First-principles data

compound  space group  system  method  remark  result
La$_{5}$B$_{2}$N$_{4}$O$_{2}$  P$\bar{1}$  Cl$_{\mathrm{O}}$, 1 in 4  r2SCAN  doubtful  substitution energy 3.0 eV
CaNi$_{2}$Ga$_{2}$  I4/mmm  V$_{\mathrm{Ca}}$[0], 25-atom cell, from the pure elements  PET-OMat-S (machine-learned potential)  -  formation energy 3.1 eV
SrPd2In  R-3m  -  HSE12s+SOC  doubtful  mean Fermi velocity 8.049 10⁵ m/s
TiSnS$_{4}$  Imma  (110) face, 7.5 Å film  PBEsol  -  electron affinity 5.5 eV
CdZn$_{2}$S$_{3}$  P31m  (10$\bar{1}$0) face, 11.7 Å film  BLYP+D3  -  electron affinity 3.3 eV
Sn$_{3}$ZnO$_{4}$  Amm2  Ga$_{\mathrm{Zn}}$ (site 1 of 2), 1 in 4  rVV10  -  net spin moment of the cell 1 μB; largest spin moment on one atom 0.145 μB
MgCu$_{2}$SiSSe$_{3}$  Cm  (010) face, 4.0 Å film  PBEsol+D3  doubtful: it includes the strain energy of another functional's geometry  surface energy 0.8 J/m2
Ca3Pt2Ga4  C2/m  Co substituting for Pt, 1 in 6  HSE06  -  substitution energy 3.1 eV